Computed values

Formula & Space group & Functional & Result \\
\hline
RbNaIn2I6 & R3 & r²SCAN+rVV10 & band centre from the valence band top (filled shells, I 5p) -2.14 eV \\
K3AgF7 & Cm & DFT-r2SCAN & electron density of states mass 19 m_e; effective density of conduction states at 300 K 2.1e+21 per cm³; distance to the conduction bottom of the other spin 0.10 eV; hole mass 42 m_e; hole density of states mass 29 m_e; effective density of valence states at 300 K 3.9e+21 per cm³ \\
Ta3Nb4Mn & P4/mmm & DFT-r2SCAN & mean Bader charge (Ta) -0.10 e; mean Bader charge (Nb) 0.18 e; mean Bader charge (Mn) -0.42 e \\
NaCuZrTe3 & Pnma & r²SCAN+rVV10 & energy of formation -0.9 eV per atom \\
In2Po3 & Imm2 & r²SCAN+rVV10 & wavelength (dip in reflectance) 420 nm; reflectance (dip in reflectance) 35 % \\
Y2Sc4Si3O2 & I4/mmm & DFT-r2SCAN & permittivity at 633 nm (ε1) 6.2; permittivity at 633 nm (ε2) 13 \\
Sr3Ca5Mn3Fe5O24 & P1 & r²SCAN+U & states at the Fermi level 0.12 per eV per atom \\
VPd15Sn4 & P4/mmm & DFT-r2SCAN & log moment slope with log volume 1.51; hydrostatic bulk modulus 169 GPa \\
Y3RuO7 & C222_1 & DFT-r2SCAN & field gradient Vzz (Ru) 9.37 ×10²¹ V/m²; field gradient's asymmetry (Ru) 0.34; quadrupole coupling size (Ru) 104 MHz; highest NQR line (Ru) 30.6 MHz \\
Tl5NpO6 & C2/m & DFT-r2SCAN & mean Bader basin volume (Tl) 27.7 Å³; mean Bader basin volume (Np) 13.3 Å³; mean Bader basin volume (O) 14.0 Å³ \\
La5S8 & I-4 & r²SCAN+rVV10 & resistivity times mean free path along worst axis 166 ×10⁻¹⁶ Ω m²; spin polarisation of current -100 % \\
K3NaCo2Cl8 & P-3m1 & r²SCAN+U+rVV10 & hole mass (in the ab plane) 17 m_e; hole mass (along c) 46 m_e \\
CeYBiO2 & I4mm & DFT-r2SCAN & wavelength (dip in reflectance) 490 nm; reflectance (dip in reflectance) 19 % \\
NiV(PO4)2 & P2_1/m & r²SCAN+U shifted to the HSE06 gap & onset of direct absorption at 1 per μm 3.00 eV; computed onset above band gap 0.06 eV; onset of direct absorption at 10 per μm 3.88 eV; direct absorption at 589 nm 0.00 per μm; efficiency of an ideal solar cell 0.5 μm thick by direct absorption 4.1 % \\
BaTaH7 & P21 & r²SCAN shifted to the HSE06 gap & computed onset above band gap 0.54 eV; onset of direct absorption at 10 per μm 2.91 eV; direct absorption at 589 nm 0.059 per μm; efficiency of an ideal solar cell 0.5 μm thick by direct absorption 10.9 % \\
NaLi2PuBr8 & P-1 & r²SCAN+rVV10 & sizes of spin moments (with spin-orbit coupling, Pu) 3.33 μB \\